DFT results

At the DFT-PBEsol level, Au1 Na3 O3 (P4_2/mnm, No. 136) shows a density of 5.214 g/cm³, a mean distance to the nearest neighbour of 2.117 Å, a lattice constant a of 9.400 Å, a lattice constant c of 4.526 Å and a mean distance from the Au site to its 4 nearest neighbours of 2.020 Å. In the lab, Au1 Na3 O3 (P42/mnm) shows a density of 5.2 g/cm³ and a = 9.465, c = 4.506 Å (single crystal, X-ray diffraction). According to DFT-PBE, Fe6 Sc1 Sn6 (P6/mmm, No. 191) has a density of 8.159 g/cm³, a mean distance to the nearest neighbour of 2.730 Å, a lattice constant a of 5.371 Å, a lattice constant c of 8.898 Å and a mean distance from the Fe site to its 10 nearest neighbours of 2.717 Å. At the rVV10 level, Ir1 Mo1 Se4 (P2/m, No. 10) shows a density of 7.689 g/cm³, a mean distance to the nearest neighbour of 2.558 Å, a lattice constant a of 5.675 Å, a lattice constant b of 3.630 Å, a lattice constant c of 6.332 Å and a β of the conventional cell of 90.03 °. According to DFT-r2SCAN, Ag3 Ge2 Zn3 (Pmm2, No. 25) has a density of 8.344 g/cm³, a mean distance to the nearest neighbour of 2.776 Å, a lattice constant a of 4.595 Å, a lattice constant b of 5.799 Å, a lattice constant c of 4.968 Å and a mean distance from the Ge site to its 12 nearest neighbours of 2.866 Å.